DFT results

| formula | symmetry | theory | result |
|---|---|---|---|
| pyrochlore Lu₂Ir₂O₇ | - | r2SCAN meta-GGA | real part of the relative permittivity at 633 nm 4.1; absorptive part ε2 of the complex permittivity for 633 nm light 0.12 |
| YHf2In4 | I4/mmm | r2SCAN meta-GGA | real part of the relative permittivity at 633 nm 6.0; absorptive part ε2 of the complex permittivity for 633 nm light 16 |
| Ba₄Sr₉Ca₂ | #2 | r2SCAN meta-GGA | mean atomic volume 56.2 Å³ per atom |
| BiFe₂GaO₆ | #15 | HSE06 hybrid DFT | calculated electronic band gap 3.44 eV |
| Ba₂Pd₃In | #166 | r2SCAN meta-GGA | average Bader volume of Ba 24.7 Å³; average Bader volume of Pd 23.5 Å³; average Bader volume of In 22.2 Å³ |
| Pb₇Fe₇F₃₄ | #2 | r2SCAN+U | paramagnetic Curie temperature θp -123 K |
| Sr3LaPd8 | R3m | r2SCAN meta-GGA | free-carrier plasma frequency 3.02 eV; vF,rms 3.18 ×10⁵ m/s; bulk resistivity × electron mean free path 19.7 ×10⁻¹⁶ Ω m²; smallest principal plasma frequency 2.92 eV; ħω_p (max) 3.07 eV; ρλ product along the best axis 19.5 ×10⁻¹⁶ Ω m² |
| AgMn2Te4 | Fd-3m | r2SCAN+rVV10 | electric field gradient Vzz at Ag 0.00 ×10²¹ V/m²; electric field gradient Vzz at Mn -0.37 ×10²¹ V/m²; EFG asymmetry (Mn) 0.00; Mn quadrupolar coupling constant CQ (absolute value) 2.92 MHz; maximum manganese nuclear quadrupole resonance (NQR) frequency 0.876 MHz; electric field gradient Vzz at Te 2.25 ×10²¹ V/m² |
| Sc₃Pu(BO₃)₄ | #5 | r2SCAN shifted to the HSE06 gap | n (λ = 589 nm, E at 52° to a) 1.75; RI at 589 nm (along b) 1.80; principal refractive index at 589 nm (axis inclined 29° to c) 1.82 |
| CaBi₂O₄ | #12 | r2SCAN meta-GGA | Pugh's ratio B/G 1.77; longitudinal speed of sound 3.51 km s⁻¹; S-wave velocity VS 2.00 km s⁻¹; mean acoustic wave velocity 2.22 km s⁻¹; Debye characteristic temperature 255 K; minimum phonon thermal conductivity 0.62 W/(m K) |
| La₂(HPO₃)₃ | #62 | r2SCAN meta-GGA | dE_g/dP 66.4 meV/GPa; calculated dE_g/d ln V -4.36 eV; calculated slope of the minimum direct gap vs. ln(V/V0) -4.48 eV; bulk modulus (K) 65.7 GPa |
| LaCo2As2 | P4/nmm | r2SCAN meta-GGA | electric field gradient Vzz at La -0.74 ×10²¹ V/m²; EFG asymmetry (La) 0.00; La quadrupolar coupling constant CQ (absolute value) 3.68 MHz; maximum lanthanum nuclear quadrupole resonance (NQR) frequency 0.788 MHz |